Calculated properties

rev-vdW-DF2 predicts that the splitting of adsorbed BHN(C(CH3)(NCH3))(CH3) into surface-bound BH and N,N'-dimethylacetamidinate fragments on the (111) face of copper (Me-amd: N,N'-dimethylacetamidinate) has a d_TS(B-N), breaking bond of 2.44 Å, a magnitude of the imaginary vibrational wavenumber at the saddle point, slab kept rigid of 51 cm-1, a Q_ads^TS (Bader, net) of -0.41 e and a zero-point energy contribution to the forward activation barrier of -0.08 eV.